Calculated properties

According to r²SCAN+rVV10, BaSrPt (P3m1) has a Sr quadrupolar coupling constant C_Q (absolute value) of 6.87 MHz and a highest-frequency Sr NQR line of 1.14 MHz.
According to r²SCAN, orthorhombic MgZn₂In (#38) has a heat of formation of -0.03 eV per atom.
According to r²SCAN+rVV10 shifted to the HSE06 gap, monoclinic Rb₃Ac₂PuS₆ (#12) has a photon energy hν at the 1 per micron onset of direct absorption of 3.78 eV, a computed onset–gap separation (E_onset − E_gap) of 0.77 eV, a photon energy hν at the 10 per micron onset of direct absorption of 4.65 eV, a coefficient of direct absorption for 589 nm light of 0.00 per μm and an ideal solar cell efficiency for a 0.5 μm thick absorber with direct absorption only of 0.7 %.
According to r²SCAN+rVV10 shifted to the HSE06 gap, triclinic C₈H₁₁BO₄ (#2) has an index of refraction at 589 nm along a principal axis tilted 36° from b of 1.50, a refractive index at 38° from [001] at a wavelength of 589 nm of 1.81 and a refractive index at 589 nm for light polarized at 35° to a of 1.93.
At the r²SCAN level, orthorhombic La₂NbO₅ (#62) shows an ω_p of 0.38 eV, an RMS Fermi velocity of 0.78 ×10⁵ m/s, a bulk resistivity × electron mean free path of 291 ×10⁻¹⁶ Ω m², a min. plasma freq. of 0.22 eV, a ħω_p (max) of 0.48 eV and a figure of merit ρλ along the optimal transport axis of 225 ×10⁻¹⁶ Ω m².
According to r²SCAN, hexagonal La₅MgSn₃ (#193) has a maximum ρλ over the transport axes of 63.4 ×10⁻¹⁶ Ω m² and a degree of spin polarization of the current of 68 %.
According to r²SCAN, monoclinic Sc₆As₃TeSe₂ (#12) has an ε_2^inter(0.5 eV) of 6.1, an ε_2^inter(0.75 eV) of 3.7, an ε_2^inter(1 eV) of 7.0, an ε_2^inter(1.25 eV) of 3.9, an ε_2^inter(1.5 eV) of 4.2 and an ε_2^inter(2 eV) of 5.9.
At the r²SCAN+U level, rhombohedral Li₄Cu₃CrO₈ (#166) shows a maximum sphere-projected spin moment of 2.31 Bohr magnetons.
According to r²SCAN, tetragonal YRhGaAl₄ (#123) has a principal component of the electric field gradient at the yttrium site of -0.75 ×10²¹ V/m², a η of the EFG at Y of 0.00, a principal component of the electric field gradient at the gallium site of 4.50 ×10²¹ V/m², a η of the EFG at Ga of 0.00, a Ga quadrupolar coupling constant C_Q (absolute value) of 18.6 MHz and a highest-frequency Ga NQR line of 9.31 MHz.
At the r²SCAN+U level, cubic Rb₂LiPuF₆ (#225) shows a principal component of the electric field gradient at the rubidium site of 0.086 ×10²¹ V/m², a η of the EFG at Rb of 0.00, a Rb quadrupolar coupling constant C_Q (absolute value) of 0.278 MHz, a highest-frequency Rb NQR line of 0.139 MHz, a principal component of the electric field gradient at the lithium site of -0.024 ×10²¹ V/m² and a η of the EFG at Li of 0.00.
According to r²SCAN, monoclinic Pt₂As (#12) has a mean Bader charge on platinum atoms of -0.23 e and a mean Bader charge on arsenic atoms of 0.46 e.
According to r²SCAN+rVV10, triclinic C₁₆H₁₇BrClNO₂ (#2) has a C 2p orbital occupancy per atom of 2.8, a centre of gravity of the occupied C 2p states with respect to the top of the valence band of -4.58 eV, a H 1s orbital occupancy per atom of 0.7, a centre of gravity of the occupied H 1s states with respect to the top of the valence band of -5.14 eV, an O 2p orbital occupancy per atom of 4.7 and a centre of gravity of the occupied O 2p states with respect to the top of the valence band of -3.17 eV.